[r²SCAN] CaPt4Si12 (Im-3, cubic): density of states at the Fermi energy = 0.51 per eV per atom